Calculated properties

| Formula | Case | Theory | Remark | Result |
|---|---|---|---|---|
| V_O defect in the interface region of Al2O3 on Al0.25Ga0.75N(0001) | 1.1 Å into the amorphous Al2O3 from interface 1, the Ga face, (0001), of Al0.25Ga0.75N against Al2O3, total charge 0, reaction: the O vacancy + H2 → 2 H on its cations | r2SCAN+rVV10 | one path at one site in one model; not checked against measurements | relative energy of the final state (zero: separated neutral site and H2 gas molecule) -1.17 eV |
| otherwise H-terminated Si(110) | band of the Si-H stretch of SiH bonded to Ge and two Si (one mode per cell) at the reacting site after the step B2H6(g) → BH3* + BH3(g) (at two bonded surface atoms (bare Ge and bare Ge)), cell area 1.3 nm² | rev-vdW-DF2 | the product may have lower forms | harmonic frequency 2069 cm⁻¹ |